| Formula | Case | Theory | Remark | Transition level above valence band of Si0.5Ge0.5 (-1/-2) [eV] |
|---|---|---|---|---|
| single germanium vacancy near the boundary between SiO2 and (001) Si0.5Ge0.5 pseudomorphically strained to silicon | 2.1 Å deep in Si0.5Ge0.5 from interface 1, site coordinated by 2 Ge and 2 Si | TASK | one site in one model; the defect moves or rebonds away from this site; the carrier is trapped on other atoms nearby; its rebonding leaves an atom further out short of a bond; the same calculation in HSE06 missed its lab check | 0.42 |